DFT results

Within r²SCAN+rVV10, BiCdO2I in I4mm, #107 is found to have a density ρ of 7.83 g/cm³, a decomposition energy (negative if stable) of 28 meV per atom and an atomisation energy per atom of 3.37 eV/atom.

ScRhP in Pnma, #62 was studied in r²SCAN+rVV10, where its total magnetic moment per atom equals 0.0 Bohr magnetons per atom.

Within a learned potential, on a structure that the potential relaxed and DFT didn't, ZnBeB2O5 in P2_1/c, #14 is found to have a volume after relaxation with a machine-learning interatomic potential instead of DFT of 9.04 Å³/atom, a ΔE_f with both energy and relaxation from an ML potential instead of DFT of -2.610 eV/atom and a MLIP energy above competing phases (MLIP-relaxed structure, no DFT relaxation) of 47 meV per atom.

As measured, HgGa2Se4 (I-4) has a density of 6.185 g/cm³ (tetragonal, X-ray density). Within DFT (r2SCAN), defect chalcopyrite HgGa2Se4 in I-4, #82 is found to have a density ρ of 5.95 g/cm³, a decomposition energy (negative if stable) of -31 meV per atom and an atomisation energy per atom of 2.93 eV/atom.

LuGaS2 in R3m, #160 was studied in hybrid DFT (HSE06), where its calculated minimum direct band gap equals 2.82 eV.

CsNaLi3Cl5 in Pm, #6 was studied in DFT (r2SCAN), where its E_form equals -2.1 eV/atom.

Na2Ba2TeF4 in Cmmm, #65 was studied in r²SCAN+rVV10, where its volume equals 20 Å³/atom.

Within hybrid DFT (HSE06), CdInCl3 in Pnma, #62 is found to have a calculated bandgap energy of 2.9 eV.

NiBi6I in C2/m, #12 was studied in r²SCAN+rVV10, where its density ρ equals 8.90 g/cm³, its decomposition energy (negative if stable) equals 57 meV per atom, its atomisation energy per atom equals 2.74 eV/atom and its electronic DOS g(E_F) equals 0.30 per eV per atom.

Within DFT (r2SCAN), MgTi2CN2 in Immm, #71 is found to have a B_0 of 230 GPa.

Within DFT (r2SCAN), Li3PdSi in P6_3/mmc, #194 is found to have a density ρ of 3.44 g/cm³, a decomposition energy (negative if stable) of 43 meV per atom and an electronic DOS g(E_F) of 0.22 per eV per atom.

As measured, NiP2 (C2/c) has a formation enthalpy of -30.9 kcal/mol (298 K). Within DFT (r2SCAN), NiP2 in R-3, #148 is found to have an E_form of -0.2 eV/atom.

Within DFT (r2SCAN), LaF3 in P6_3/mmc, #194 is found to have a pressure coefficient of the mean refractive index of 2.01 10⁻³ per GPa, a largest stress-optical coefficient of 7.34 per TPa, a maximum M_2 (longitudinal acoustic mode) of 1.16 10⁻¹⁵ s³/kg and a max. Brillouin FOM (n⁷p²/ρv) of 16.3 10⁻⁹ m² s/kg.

Within time-dependent LDA, MgBe2Cl6 in P-1, #2 is found to have a position of the main maximum of −Im(1/ε) in TD-DFT of 21.3 eV.

2H-NbTe2 was studied in r²SCAN+rVV10, from the optical spectrum, where its ω_p,intra equals 1.53 eV.

Within r²SCAN+rVV10, HfSnTe4 in Cmc2_1, #36 is found to have a volume of 32 Å³/atom.